PW91 gives a sheet of Mg2Cd2I5Cl3 (remark: doubtful: it includes the strain energy of another functional's geometry) a mixing enthalpy ΔH<sub>mix</sub> with respect to MgCdCl<sub>4</sub> and MgCdI<sub>4</sub> in the same 2D structure of 5.399 meV atom⁻¹.